At the rev-vdW-DF2 level, a W-for-Mo substitution (next to 6 Se) in MoSeTe (P-6m2, No. 187) (on 1 of 8 sublattice sites) shows a unit-cell parameter a of 3.416 angstrom, a c-axis lattice parameter of 13.57 angstrom, an average bond length at the dopant site (6 nearest neighbors) of 2.564 angstrom and a change in cell volume per atom of 0.123 %.

At the PBEsol level, a 2D slab of HfSnS4 shows a unit-cell parameter a of 3.612 angstrom, a unit-cell parameter b of 6.342 angstrom and a height difference Δz between the highest and lowest atoms of 2.925 angstrom.

At the PBE level, an Y-for-Ba substitution in KBa4Sb3O (Fmmm, No. 69) (on 1 of 16 sublattice sites) shows a unit-cell parameter a of 12.70 angstrom, a unit-cell parameter b of 12.56 angstrom, a c-axis lattice parameter of 16.42 angstrom, a mean distance between the dopant and the closest atom of 2.087 angstrom and a change in cell volume per atom of -1.952 %.

According to PBE, a C-for-N substitution (next to 6 Hf) in ordered Hf0.75Zr0.25N (Pm-3m, No. 221) (12.5% C doping) has a unit-cell parameter a of 4.565 angstrom, an average bond length at the dopant site (6 nearest neighbors) of 2.260 angstrom and a change in cell volume per atom of 1.027 %.